Calculated properties

Crystal, Case, Method, Remark, Fraction of reflected electrons with conserved in-plane wavevector, Fraction of electrons undergoing interband reflection
P-3m1 Pt2Al3(01-12) roughened by 0.5 monolayer of its own atoms on random lattice sites, "mean of 2 samples, 151 Å² surface cell", DFT (r2SCAN), not checked against measurements, 0.49, 0.57
CsCl-type RuAl(110) with one surface Ru vacancy per cell, 101 Å² surface cell, DFT (r2SCAN), not checked against measurements, 0.65, 0.35
"Ru-adsorbed NiAl(100) (CsCl prototype, Al-terminated, one adsorbate atom per supercell)", 131 Å² surface cell, DFT (r2SCAN), not checked against measurements, 0.80, 0.04
"D022 Al3Hf(112) with a flat, clean surface", 116 Å² surface cell, DFT (r2SCAN), not checked against measurements, 1, 0.20
"clean, atomically flat fcc Cu(100)", 102 Å² surface cell, DFT (r2SCAN), not checked against measurements, 1, 0.00
single N adatom per surface supercell on Al-terminated θ-phase CuAl2(110), "cut with its top layer 1.35 Å above the next (Al) layer, termination variant 1, 163 Å² surface cell", DFT (r2SCAN), not checked against measurements, 0.70, 0.29
"fcc Rh(100) with 4.3 nm⁻² of O, randomly deposited and then annealed", "mean of 2 samples, 116 Å² surface cell", DFT (r2SCAN), not checked against measurements; the samples are probably one ordered structure, 0.26, 0.51
H/Ru(10-10) (hcp Ru) at 7.6 H atoms/nm² after random deposition and annealing, "mean of 2 samples, cut with its top layer 0.78 Å above the next, 92 Å² surface cell", DFT (r2SCAN), not checked against measurements; the samples are probably one ordered structure, 0.81, 0.58